Calculated properties

We ran r2SCAN+U on NiMnF₆ (space group C2/m, no. 12) and found that its average volume per atom is 12.3 Å3/atom. When LaAcTi₂O₆ (space group Imm2, no. 44) (double counting: following, kelvin: 600) is calculated with PBEsol+DMFT at 600 K, the magnetic-ion PDOS normalized to the total DOS at the poorer DMFT gap edge (0 when the gap is absent or determined by a wide band) is 0.0 %. We ran r2SCAN+U on CuFe₄VO₈ (space group C2/m, no. 12) and found that its maximum local moment m_max is 3.75 μB, its saturation magnetization is 0.16 T, its absolute DOS spin polarization at EF is 100 % and its ferromagnetic stabilization energy relative to the lowest competing magnetic order is -152 meV per magnetic atom. We ran PBE on C15 CuBe₂ and found that its density ρ is 5.02 g/cm³, its energy above the lowest-energy combination of other phases is -33 meV/atom, its cohesive energy Ec is 3.80 eV per atom and its Fermi-level density of states is 0.15 per eV per atom.